Calculated properties

| Compound | Space group | Case | Theory | Remark | Ideal tensile strength (first maximum of the true stress) [GPa] |
|---|---|---|---|---|---|
| germanium | Fd-3m | stretched along [100], otherwise unconstrained | DFT-PBEsol | the same calculation in r2SCAN missed its lab check | 15.4 |